First-principles data

## Pb2ZrTiO6 (space group I4mm)
r²SCAN results
average volume per atom: 13.5 A^3/atom

## TiSiN2O (space group Cm, No. 8)
PBE results
average volume per atom: 13.3 A^3/atom

## NbV2MoO6 (space group R3, No. 146)
PET-OMat-S (machine-learned potential) results
remark: doubtful: it relaxed to a cell whose proportions differ from the given one's by over 8%
average volume per atom: 11.9 A^3/atom

## ordered InP0.25Sb0.75 (space group Pmm2, No. 25)
PBEsol results
average volume per atom: 32.1 A^3/atom